Relaxed structures from a DFT study of interstitial C near the interface of Al2O3 on 4H-SiC(0001)

They can include metastable forms and reference structures, such as a clean host or a free molecule. Learned potentials proposed many of the starting structures, and made any amorphous part.

A periodic cell (Al50C76H4O81Si75, charge +1, net moment 1 μB), relaxed in r2SCAN:
286
Lattice="11.0974 0 0 -0.4268 11.0892 0 0.2194 0.2714 24.2736" pbc="T T T"
C 8.175 0.779 0.117
C 4.286 4.404 0.132
C 10.326 3.064 0.218
C 7.316 3.727 0.201
C 6.511 6.641 0.171
C 3.436 7.488 0.25
C 0.435 8.196 0.197
C 5.583 9.608 0.165
C 0.056 0.078 0.295
C 5.172 1.492 0.305
C 8.679 8.9 0.25
C 2.583 10.459 0.275
C 2.213 2.322 0.372
C 1.296 5.218 0.364
C 9.469 5.964 0.418
Si 4.768 6.151 0.669
Si 6.482 0.243 0.789
Si 8.606 2.503 0.779
Si 5.61 3.245 0.816
Si 1.699 7.002 0.841
Si 6.896 8.381 0.755
Si 8.996 10.668 0.849
Si 0.458 1.829 0.882
Si 7.739 5.431 0.874
Si 3.917 9.189 0.875
Si 0.87 9.882 0.882
Si 3.488 1.055 0.973
Si 2.648 4.045 0.984
Si 10.71 4.724 1.042
Si 9.915 7.685 0.977
C 4.807 6.165 2.569
C 6.463 0.275 2.718
C 8.599 2.504 2.721
C 5.608 3.238 2.737
C 6.902 8.416 2.69
C 3.467 1.049 2.823
C 0.493 1.802 2.783
C 2.64 4.044 2.845
C 7.747 5.449 2.774
C 1.73 6.961 2.755
C 9.875 7.694 2.838
C 3.882 9.191 2.761
C 0.912 9.911 2.781
C 9.014 10.654 2.756
C 10.722 4.728 2.879
Si 5.162 7.905 3.25
Si 6.037 4.963 3.334
Si 3.099 5.832 3.323
Si 1.748 0.547 3.412
Si 9.867 1.291 3.388
Si 6.894 2.002 3.353
Si 3.914 2.785 3.417
Si 9.005 4.214 3.421
Si 0.053 6.465 3.449
Si 8.154 7.184 3.384
Si 2.19 8.663 3.422
Si 10.293 9.43 3.412
Si 7.302 10.135 3.359
Si 4.337 10.898 3.398
Si 0.929 3.518 3.45
C 3.843 6.989 4.699
C 5.039 7.882 5.248
C 1.741 0.565 5.308
C 9.858 1.288 5.295
C 6.883 1.998 5.272
C 3.905 2.778 5.313
C 0.933 3.535 5.336
C 9.013 4.223 5.315
C 6.044 4.946 5.272
C 0.023 6.47 5.335
C 8.131 7.182 5.29
C 2.123 8.719 5.332
C 10.264 9.434 5.306
C 7.256 10.109 5.273
C 4.304 10.911 5.296
C 3.046 5.816 5.376
Si 6.439 0.283 5.919
Si 3.446 1.05 5.931
Si 0.472 1.789 5.941
Si 8.575 2.505 5.932
Si 5.621 3.221 5.926
Si 7.751 5.455 5.93
Si 9.838 7.711 5.933
Si 6.873 8.389 5.937
Si 0.857 9.945 5.948
Si 8.982 10.647 5.922
Si 2.642 3.991 5.963
Si 10.716 4.738 5.953
Si 1.674 7.012 5.998
Si 3.821 9.232 5.955
Si 4.867 6.075 6.077
C 6.432 0.288 7.803
C 3.451 1.046 7.814
C 0.468 1.781 7.824
C 8.562 2.514 7.821
C 5.605 3.261 7.814
C 2.614 4.008 7.835
C 10.71 4.735 7.833
C 7.728 5.478 7.814
C 9.845 7.707 7.811
C 6.844 8.42 7.812
C 3.869 9.176 7.832
C 0.883 9.915 7.83
C 8.985 10.657 7.806
C 4.748 6.212 7.882
C 1.736 6.959 7.859
Si 5.165 1.531 8.44
Si 8.126 0.787 8.451
Si 2.177 2.273 8.462
Si 10.271 3.002 8.451
Si 7.307 3.768 8.474
Si 4.32 4.466 8.488
Si 1.315 5.223 8.481
Si 9.433 5.985 8.46
Si 6.473 6.702 8.502
Si 3.441 7.46 8.484
Si 0.447 8.191 8.478
Si 8.563 8.934 8.451
Si 5.58 9.662 8.474
Si 2.584 10.42 8.472
Si 10.701 11.14 8.451
C 8.105 0.782 10.343
C 5.165 1.549 10.307
C 10.258 2.989 10.329
C 9.445 6.002 10.326
C 8.556 8.939 10.326
C 10.71 11.121 10.331
C 2.186 2.281 10.367
C 7.309 3.796 10.386
C 4.317 4.483 10.366
C 1.319 5.205 10.377
C 6.458 6.701 10.371
C 3.444 7.442 10.369
C 0.465 8.167 10.362
C 5.573 9.651 10.373
C 2.595 10.424 10.369
Si 0.461 1.764 10.92
Si 8.542 2.502 10.916
Si 8.982 10.66 10.927
Si 6.394 0.293 10.992
Si 3.477 1.064 10.974
Si 5.612 3.259 10.954
Si 2.608 4 10.975
Si 10.679 4.728 10.957
Si 4.752 6.218 10.976
Si 1.735 6.922 10.987
Si 9.842 7.724 10.979
Si 6.862 8.427 11.02
Si 3.865 9.167 10.977
Si 0.89 9.887 10.97
Si 7.78 5.537 11.059
H 0.497 1.721 12.393
O 10.577 4.678 12.538
H 4.718 6.196 12.465
O 6.171 0.339 12.618
O 3.62 1.149 12.645
O 8.42 2.445 12.571
O 5.591 3.189 12.618
O 2.755 4.014 12.649
O 1.82 6.876 12.644
O 9.735 7.903 12.627
O 6.899 8.293 12.616
O 3.75 9.255 12.624
O 0.878 9.687 12.61
O 9.061 10.743 12.557
O 8 5.705 12.685
Al 4.247 10.828 13.497
Al 3.974 2.885 13.598
Al 8.109 7.442 13.579
Al 9.349 4.13 13.677
Al 1.996 8.491 13.699
Al 10.171 9.445 13.712
Al 9.565 1.06 13.765
Al 6.898 2.373 13.774
Al 2.549 5.434 13.95
O 10.322 2.64 14.136
O 10.501 11.143 14.403
O 7.959 1.036 14.612
O 5.13 1.934 14.645
O 7.733 3.781 14.601
O 8.693 8.928 14.625
O 2.711 10.163 14.604
O 3.928 4.398 14.74
O 2.877 7.098 14.735
O 2.057 1.739 14.848
O 0.461 8.745 14.783
Al 1.114 11.109 14.875
O 1.255 4.581 14.966
Al 0.704 2.836 15.054
O 9.756 5.258 15.053
O 5.162 10.446 15.135
O 7.611 6.836 15.247
Al 7.927 5.151 15.74
Al 6.687 11.179 15.781
Al 0.127 5.519 15.989
Al 3.831 9.621 16.073
Al 8.145 8.396 16.23
Al 4.747 1.394 16.267
Al 4.446 4.415 16.425
Al 2.846 7.176 16.496
O 10.965 2.405 16.626
O 0.983 6.901 16.648
Al 0.378 8.628 16.61
O 0.601 10.712 16.608
O 6.239 4.399 16.758
O 4.536 8.009 16.825
O 2.317 8.899 16.85
O 6.408 1.388 16.895
O 7.37 10.021 16.904
O 3.479 11.131 17.025
O 4.062 2.794 17.142
O 9.706 8.471 17.148
O 8.886 5.071 17.317
O 3.258 5.548 17.269
Al 0.239 0.967 17.57
O 0.341 4.716 17.639
Al 6.858 2.956 17.688
Al 10.038 3.579 17.748
O 7.298 7.453 17.72
Al 1.925 10.464 17.854
O 8.536 2.627 18.083
Al 5.632 7.782 18.204
O 1.854 1.125 18.377
Al 1.876 5.186 18.408
Al 8.654 6.487 18.358
O 9.665 11.224 18.54
Al 3.289 2.137 18.586
O 0.584 9.085 18.606
Al 7.122 10.317 18.684
O 5.545 9.485 18.886
Al 9.903 9.091 18.969
O 10.643 2.61 19.219
O 2.386 3.577 19.204
Al 9.155 1.463 19.395
O 6.171 3.459 19.35
O 9.838 7.248 19.413
O 2.689 10.021 19.355
O 4.611 1.193 19.463
O 5.366 6.455 19.504
O 7.372 0.817 19.555
O 8.193 9.308 19.608
O 1.693 6.45 19.677
Al 4.308 10.475 19.662
O 8.148 5.511 19.761
Al 1.785 8.426 19.817
Al 6.486 5.115 19.928
Al 1.02 2.838 20.1
Al 5.935 2.039 20.44
O 3.395 8.139 20.578
Al 9.451 6.288 20.91
O 10.216 9.707 20.948
O 1.521 1.367 21.034
Al 4.427 6.891 21.04
O 9.624 1.168 21.198
O 0.681 4.181 21.176
Al 1.51 5.815 21.417
Al 8.527 9.193 21.398
O 4.519 10.338 21.429
Al 11.162 0.269 21.487
O 1.374 9.083 21.508
O 4.423 2.546 21.591
O 3.424 5.471 21.589
O 11.031 6.842 21.734
O 8.303 7.405 21.689
O 7.208 2.337 21.789
O 6.457 5.144 21.766
O 5.733 7.879 21.837
O 9.258 4.69 22.013
Al 3.032 9.335 22.016
O 7.277 10.361 21.963
Al 2.987 1.433 22.115
Al 8.266 0.943 22.372
Al 7.665 3.955 22.504
Al 6.905 6.786 22.524
Al 0 8.525 22.513
Al 5.76 9.597 22.467
Al 3.935 4.05 22.585
Al 10.851 4.193 22.723
O 2.754 10.954 23.028
O 0.391 0.364 23.144
O 3.515 8.042 23.102
O 9.376 9.151 23.113
O 2.601 2.807 23.17
O 1.237 5.244 23.212
H 5.36 1.752 23.484
H 9.749 6.286 23.604

A periodic cell (Al50C76H4O81Si75, charge +2), relaxed in r2SCAN:
286
Lattice="11.0974 0 0 -0.4268 11.0892 0 0.2194 0.2714 24.2736" pbc="T T T"
C 8.162 0.764 0.113
C 4.26 4.367 0.11
C 10.31 3.048 0.21
C 7.299 3.712 0.197
C 6.471 6.614 0.179
C 3.413 7.469 0.232
C 0.42 8.175 0.196
C 8.669 8.882 0.239
C 5.572 9.591 0.151
C 0.041 0.057 0.282
C 5.159 1.469 0.295
C 2.194 2.293 0.348
C 2.566 10.442 0.251
C 1.278 5.199 0.36
C 9.447 5.948 0.416
Si 4.714 6.107 0.645
Si 6.889 8.363 0.718
Si 6.473 0.227 0.778
Si 8.592 2.49 0.772
Si 5.592 3.223 0.799
Si 1.685 6.983 0.838
Si 3.897 9.177 0.834
Si 8.984 10.653 0.836
Si 0.441 1.807 0.863
Si 7.718 5.416 0.87
Si 0.856 9.862 0.865
Si 3.473 1.035 0.955
Si 2.621 4.009 0.96
Si 10.69 4.706 1.034
Si 9.901 7.667 0.972
C 4.699 6.113 2.56
C 6.456 0.262 2.72
C 8.586 2.497 2.718
C 5.586 3.221 2.722
C 6.9 8.402 2.671
C 3.879 9.163 2.741
C 9.009 10.638 2.747
C 3.459 1.019 2.809
C 0.476 1.774 2.767
C 2.599 3.98 2.818
C 7.717 5.448 2.777
C 1.738 6.944 2.766
C 9.866 7.683 2.838
C 0.907 9.897 2.772
C 10.705 4.718 2.873
Si 5.159 7.832 3.008
Si 6.884 1.999 3.347
Si 6.005 4.942 3.326
Si 1.74 0.535 3.405
Si 9.856 1.282 3.38
Si 3.898 2.755 3.409
Si 0.891 3.482 3.441
Si 8.985 4.212 3.42
Si 3.02 5.711 3.353
Si 0.047 6.454 3.449
Si 8.149 7.179 3.391
Si 2.178 8.667 3.398
Si 10.29 9.418 3.407
Si 7.306 10.137 3.353
Si 4.334 10.882 3.389
C 5.098 7.519 4.858
C 1.747 0.553 5.304
C 9.867 1.311 5.29
C 6.883 2.02 5.266
C 3.889 2.781 5.303
C 0.894 3.502 5.324
C 8.998 4.249 5.313
C 6.028 4.947 5.257
C 3.01 5.716 5.275
C 0.06 6.469 5.332
C 8.145 7.217 5.309
C 2.197 8.694 5.318
C 10.294 9.434 5.305
C 7.332 10.198 5.274
C 4.314 10.957 5.295
C 5.28 8.442 5.695
Si 6.461 0.324 5.931
Si 3.434 1.085 5.936
Si 0.471 1.784 5.946
Si 8.577 2.527 5.933
Si 5.609 3.225 5.921
Si 2.587 3.981 5.939
Si 10.712 4.739 5.95
Si 7.727 5.478 5.936
Si 9.887 7.705 5.941
Si 0.886 9.928 5.947
Si 9.048 10.693 5.933
Si 4.689 5.979 5.964
Si 1.759 6.965 5.958
Si 7.124 8.555 6.077
Si 3.727 9.403 6.092
C 6.445 0.307 7.809
C 3.456 1.06 7.82
C 0.479 1.789 7.826
C 8.57 2.528 7.818
C 5.608 3.276 7.805
C 2.613 4.015 7.821
C 10.716 4.744 7.828
C 7.733 5.493 7.809
C 4.751 6.244 7.801
C 1.762 6.959 7.833
C 9.87 7.716 7.817
C 0.903 9.919 7.832
C 9.012 10.673 7.817
C 6.907 8.46 7.896
C 3.86 9.22 7.915
Si 5.171 1.552 8.448
Si 8.144 0.805 8.462
Si 2.184 2.294 8.469
Si 10.281 3.013 8.454
Si 7.311 3.782 8.472
Si 4.322 4.493 8.465
Si 1.324 5.233 8.475
Si 9.443 5.993 8.462
Si 6.474 6.71 8.482
Si 3.45 7.461 8.485
Si 0.477 8.188 8.476
Si 8.625 8.956 8.508
Si 5.602 9.697 8.519
Si 2.573 10.458 8.527
Si 10.723 11.153 8.464
C 8.119 0.796 10.349
C 5.173 1.565 10.311
C 10.269 3 10.329
C 4.326 4.505 10.345
C 9.453 6.014 10.326
C 10.727 11.133 10.341
C 2.197 2.298 10.368
C 7.316 3.809 10.377
C 1.327 5.22 10.371
C 6.462 6.717 10.354
C 3.459 7.456 10.369
C 0.484 8.175 10.361
C 8.586 8.956 10.36
C 5.588 9.674 10.397
C 2.598 10.446 10.402
Si 0.475 1.781 10.929
Si 8.552 2.52 10.92
Si 8.999 10.679 10.947
Si 6.407 0.317 11.009
Si 3.485 1.087 10.991
Si 5.619 3.28 10.95
Si 2.619 4.019 10.971
Si 10.687 4.739 10.959
Si 4.764 6.232 10.974
Si 1.75 6.931 10.991
Si 9.864 7.727 10.997
Si 6.876 8.436 11.027
Si 3.878 9.182 10.993
Si 0.897 9.893 10.991
Si 7.784 5.551 11.053
H 0.517 1.739 12.4
O 10.577 4.685 12.538
H 4.737 6.199 12.462
O 6.183 0.374 12.632
O 8.423 2.468 12.571
O 5.595 3.209 12.612
O 2.769 4.032 12.642
O 1.83 6.883 12.644
O 9.752 7.897 12.641
O 6.906 8.295 12.619
O 3.772 9.272 12.634
O 0.877 9.678 12.624
O 9.069 10.759 12.572
O 3.628 1.169 12.656
O 7.993 5.719 12.675
Al 4.254 10.845 13.509
Al 3.99 2.905 13.599
Al 8.113 7.441 13.584
Al 9.356 4.122 13.681
Al 1.987 8.486 13.72
Al 10.181 9.438 13.733
Al 9.578 1.056 13.79
Al 6.902 2.373 13.771
Al 2.553 5.439 13.955
O 10.335 2.638 14.131
O 10.515 11.137 14.415
O 7.968 1.041 14.618
O 5.14 1.947 14.644
O 7.738 3.782 14.601
O 8.692 8.93 14.628
O 2.707 10.163 14.611
O 3.934 4.409 14.739
O 2.873 7.101 14.741
O 0.457 8.725 14.798
O 2.066 1.746 14.861
Al 1.124 11.122 14.895
O 1.26 4.584 14.965
Al 0.711 2.841 15.061
O 9.759 5.255 15.054
O 5.159 10.463 15.142
O 7.614 6.834 15.247
Al 7.928 5.15 15.74
Al 6.694 11.183 15.785
Al 0.129 5.519 15.99
Al 3.831 9.622 16.078
Al 8.143 8.392 16.231
Al 4.752 1.391 16.263
Al 4.451 4.417 16.425
Al 2.85 7.176 16.502
O 10.958 2.398 16.621
Al 0.379 8.619 16.625
O 0.601 10.713 16.618
O 0.991 6.893 16.666
O 6.244 4.403 16.757
O 4.539 8.009 16.817
O 6.411 1.386 16.897
O 2.32 8.898 16.862
O 7.369 10.018 16.905
O 3.478 11.133 17.032
O 4.068 2.795 17.136
O 9.702 8.458 17.151
O 8.887 5.066 17.318
O 3.264 5.548 17.272
Al 0.234 0.969 17.578
O 0.341 4.705 17.635
Al 6.859 2.957 17.681
Al 10.035 3.573 17.742
O 7.296 7.449 17.719
Al 1.923 10.468 17.86
O 8.534 2.621 18.084
Al 5.631 7.776 18.196
O 1.852 1.133 18.38
Al 1.874 5.184 18.4
Al 8.654 6.485 18.355
O 9.664 11.21 18.546
Al 3.293 2.14 18.577
O 0.576 9.076 18.604
Al 7.114 10.311 18.683
O 5.538 9.479 18.882
Al 9.894 9.088 18.965
O 10.644 2.591 19.208
O 2.39 3.577 19.203
O 6.17 3.449 19.345
Al 9.151 1.456 19.39
O 9.827 7.248 19.422
O 2.67 10.028 19.372
O 4.609 1.187 19.455
O 5.362 6.443 19.494
O 7.366 0.809 19.56
O 8.183 9.302 19.609
Al 4.299 10.471 19.649
O 1.682 6.443 19.675
O 8.142 5.507 19.76
Al 1.776 8.41 19.805
Al 6.482 5.104 19.917
Al 1.023 2.824 20.084
Al 5.94 2.022 20.424
O 3.395 8.132 20.556
Al 9.434 6.278 20.909
O 1.51 1.35 21.026
Al 4.416 6.874 21.015
O 10.21 9.692 20.953
O 9.617 1.161 21.197
O 0.674 4.163 21.169
Al 1.494 5.801 21.407
Al 8.519 9.176 21.391
O 4.511 10.331 21.419
Al 11.152 0.259 21.475
O 1.367 9.049 21.501
O 4.416 2.528 21.582
O 3.411 5.462 21.581
O 11.013 6.82 21.739
O 8.286 7.391 21.703
O 7.198 2.323 21.79
O 6.444 5.128 21.761
O 5.713 7.861 21.836
O 9.244 4.674 22.012
Al 3.025 9.321 21.987
O 7.272 10.345 21.964
Al 2.982 1.414 22.091
Al 8.256 0.931 22.36
Al 5.75 9.583 22.444
Al 7.652 3.941 22.494
Al 6.882 6.765 22.52
Al -0.011 8.508 22.499
Al 3.918 4.029 22.558
Al 10.839 4.173 22.708
O 2.742 10.937 23.014
O 0.386 0.338 23.135
O 3.493 8.036 23.091
O 9.369 9.136 23.111
O 2.583 2.781 23.151
O 1.222 5.228 23.209
H 5.35 1.728 23.474
H 9.727 6.27 23.602

A periodic cell (Al50C76H4O81Si75, charge +2), relaxed in r2SCAN:
286
Lattice="11.0974 0 0 -0.4268 11.0892 0 0.2194 0.2714 24.2736" pbc="T T T"
C 8.179 0.784 0.107
C 5.592 9.618 0.131
C 10.326 3.066 0.215
C 7.313 3.73 0.2
C 4.282 4.414 0.153
C 6.491 6.638 0.177
C 0.452 8.19 0.193
C 8.713 8.907 0.183
C 2.589 10.469 0.25
C 0.068 0.083 0.269
C 5.174 1.504 0.305
C 3.434 7.499 0.252
C 2.216 2.322 0.364
C 1.294 5.218 0.367
C 9.461 5.963 0.417
Si 4.744 6.159 0.688
Si 6.944 8.399 0.658
Si 6.486 0.253 0.769
Si 8.606 2.507 0.773
Si 5.611 3.254 0.823
Si 1.708 6.998 0.847
Si 3.921 9.207 0.832
Si 9.011 10.675 0.815
Si 0.461 1.829 0.867
Si 7.729 5.431 0.871
Si 0.878 9.884 0.855
Si 3.492 1.059 0.967
Si 2.639 4.039 0.983
Si 10.705 4.723 1.037
Si 9.927 7.685 0.952
C 7 8.452 2.555
C 6.466 0.283 2.713
C 8.595 2.51 2.718
C 5.599 3.257 2.746
C 4.746 6.206 2.662
C 3.905 9.191 2.738
C 9.044 10.665 2.727
C 3.475 1.039 2.822
C 0.496 1.795 2.77
C 2.623 4.014 2.839
C 7.727 5.46 2.777
C 1.759 6.953 2.773
C 9.901 7.697 2.817
C 0.928 9.913 2.761
C 10.715 4.729 2.876
Si 5.281 7.954 2.992
Si 8.187 7.191 3.344
Si 7.34 10.164 3.31
Si 1.754 0.548 3.406
Si 9.872 1.299 3.375
Si 6.889 2.016 3.353
Si 3.909 2.773 3.425
Si 0.907 3.5 3.449
Si 8.992 4.22 3.421
Si 6.016 4.981 3.372
Si 3.048 5.745 3.393
Si 0.064 6.461 3.445
Si 2.19 8.676 3.389
Si 10.308 9.432 3.392
Si 4.344 10.893 3.4
C 5.575 8.03 4.835
C 7.313 10.176 5.242
C 1.74 0.546 5.305
C 9.855 1.299 5.284
C 6.863 2.007 5.271
C 3.884 2.761 5.318
C 0.882 3.491 5.33
C 8.98 4.233 5.312
C 5.989 4.987 5.297
C 2.989 5.699 5.306
C 0.045 6.45 5.328
C 8.18 7.183 5.266
C 2.122 8.674 5.302
C 10.274 9.429 5.291
C 4.299 10.876 5.313
C 4.686 7.807 5.697
Si 6.439 0.291 5.925
Si 3.438 1.049 5.942
Si 0.458 1.771 5.946
Si 8.56 2.51 5.932
Si 5.597 3.23 5.934
Si 7.713 5.467 5.935
Si 9.888 7.696 5.929
Si 0.853 9.93 5.942
Si 9.021 10.678 5.919
Si 2.574 3.956 5.955
Si 10.694 4.724 5.951
Si 1.726 6.941 5.966
Si 7.102 8.495 5.955
Si 4.629 5.963 6.088
Si 3.654 9.32 6.093
C 6.426 0.284 7.802
C 3.438 1.037 7.825
C 0.456 1.766 7.826
C 8.55 2.51 7.817
C 5.589 3.252 7.82
C 2.592 3.986 7.838
C 10.696 4.726 7.829
C 7.715 5.477 7.808
C 1.737 6.94 7.84
C 9.843 7.698 7.802
C 6.836 8.421 7.79
C 0.88 9.901 7.826
C 8.982 10.652 7.8
C 4.712 6.173 7.907
C 3.83 9.192 7.915
Si 8.121 0.785 8.454
Si 5.155 1.526 8.45
Si 2.161 2.265 8.476
Si 10.26 2.993 8.453
Si 7.292 3.763 8.477
Si 4.295 4.437 8.515
Si 1.304 5.209 8.483
Si 9.422 5.975 8.457
Si 6.446 6.683 8.482
Si 3.421 7.433 8.518
Si 0.449 8.171 8.473
Si 8.568 8.929 8.46
Si 5.573 9.668 8.484
Si 2.553 10.437 8.526
Si 10.694 11.129 8.457
C 8.096 0.776 10.341
C 5.153 1.539 10.313
C 10.248 2.979 10.328
C 9.433 5.995 10.32
C 8.548 8.932 10.323
C 10.701 11.109 10.332
C 2.172 2.271 10.377
C 7.296 3.791 10.384
C 4.301 4.466 10.384
C 1.306 5.196 10.379
C 6.442 6.698 10.353
C 3.429 7.431 10.391
C 0.459 8.155 10.357
C 5.565 9.643 10.371
C 2.576 10.422 10.402
Si 0.448 1.754 10.926
Si 8.531 2.498 10.92
Si 8.971 10.653 10.932
Si 6.386 0.284 10.998
Si 3.465 1.062 10.994
Si 5.602 3.249 10.967
Si 2.591 3.99 10.991
Si 10.665 4.72 10.957
Si 4.744 6.207 10.984
Si 1.72 6.909 11.001
Si 9.833 7.713 10.979
Si 6.851 8.417 11.017
Si 3.856 9.158 10.991
Si 0.874 9.872 10.984
Si 7.766 5.535 11.054
H 0.48 1.706 12.397
O 10.559 4.675 12.536
H 4.73 6.186 12.472
O 6.163 0.323 12.618
O 8.411 2.444 12.571
O 5.583 3.179 12.627
O 9.726 7.895 12.622
O 6.89 8.29 12.61
O 3.751 9.247 12.633
O 0.86 9.663 12.618
O 9.053 10.738 12.558
O 3.615 1.145 12.658
O 2.737 4.004 12.66
O 7.977 5.712 12.675
O 1.803 6.863 12.654
Al 4.245 10.819 13.506
Al 3.958 2.873 13.617
Al 8.098 7.439 13.577
Al 9.349 4.119 13.688
Al 1.981 8.475 13.716
Al 10.176 9.43 13.719
Al 9.565 1.049 13.771
Al 6.894 2.376 13.784
Al 2.544 5.428 13.96
O 10.323 2.631 14.133
O 10.51 11.135 14.396
O 7.957 1.034 14.61
O 7.734 3.781 14.604
O 8.689 8.925 14.621
O 2.702 10.162 14.605
O 5.132 1.93 14.651
O 3.924 4.394 14.742
O 2.874 7.094 14.736
O 2.065 1.754 14.841
O 0.45 8.714 14.791
Al 1.121 11.125 14.878
O 1.249 4.583 14.969
Al 0.702 2.841 15.054
O 9.754 5.252 15.058
O 5.16 10.442 15.136
O 7.607 6.833 15.244
Al 7.924 5.152 15.746
Al 6.688 11.173 15.778
Al 0.123 5.52 15.993
Al 3.831 9.618 16.074
Al 8.145 8.391 16.227
Al 4.753 1.39 16.274
Al 4.45 4.414 16.425
Al 2.853 7.173 16.497
O 10.964 2.405 16.622
Al 0.381 8.616 16.616
O 0.604 10.715 16.602
O 0.993 6.891 16.666
O 6.244 4.399 16.755
O 4.538 8.008 16.818
O 2.319 8.896 16.848
O 6.413 1.38 16.899
O 7.374 10.017 16.899
O 3.483 11.127 17.03
O 4.067 2.794 17.141
O 9.706 8.455 17.15
O 8.886 5.076 17.325
O 3.266 5.548 17.269
Al 0.239 0.967 17.564
O 0.338 4.713 17.64
Al 6.862 2.954 17.681
Al 10.036 3.58 17.745
O 7.301 7.451 17.715
Al 1.923 10.463 17.851
O 8.537 2.624 18.078
Al 5.638 7.783 18.192
O 1.853 1.127 18.372
Al 1.875 5.192 18.396
Al 8.667 6.502 18.357
O 9.662 11.221 18.53
Al 3.285 2.143 18.58
O 0.588 9.085 18.593
Al 7.122 10.318 18.676
O 5.545 9.487 18.875
Al 9.907 9.108 18.965
O 10.642 2.609 19.216
O 2.387 3.584 19.198
O 6.181 3.459 19.345
Al 9.158 1.463 19.388
O 9.842 7.263 19.428
O 2.689 10.019 19.354
O 4.608 1.202 19.463
O 5.369 6.452 19.492
O 7.373 0.815 19.56
O 8.186 9.302 19.599
Al 4.309 10.487 19.638
O 1.696 6.45 19.674
O 8.15 5.531 19.768
Al 1.785 8.424 19.806
Al 6.492 5.115 19.915
Al 1.023 2.843 20.088
Al 5.942 2.04 20.431
O 3.391 8.133 20.58
Al 9.449 6.296 20.914
O 10.228 9.724 20.898
O 1.534 1.374 21.02
Al 4.431 6.884 21.014
O 9.634 1.171 21.194
O 0.687 4.178 21.177
Al 1.517 5.81 21.408
Al 8.55 9.195 21.375
O 4.525 10.339 21.407
Al 11.176 0.271 21.467
O 1.379 9.093 21.502
O 4.437 2.556 21.593
O 3.43 5.475 21.592
O -0.057 6.836 21.737
O 8.31 7.413 21.723
O 7.213 2.337 21.788
O 6.453 5.14 21.762
O 5.728 7.874 21.829
O 9.258 4.693 22.016
Al 3.043 9.336 21.996
O 7.3 10.353 21.962
Al 2.995 1.444 22.098
Al 8.273 0.945 22.354
Al 5.77 9.601 22.428
Al 7.665 3.955 22.496
Al 6.894 6.778 22.518
Al 0.03 8.509 22.503
Al 3.949 4.058 22.583
Al 10.854 4.192 22.715
O 2.774 10.963 23.015
O 0.433 0.397 23.124
O 3.514 8.055 23.109
O 9.442 9.187 23.071
O 2.618 2.811 23.169
O 1.239 5.244 23.216
H 5.36 1.775 23.484
H 9.73 6.274 23.602
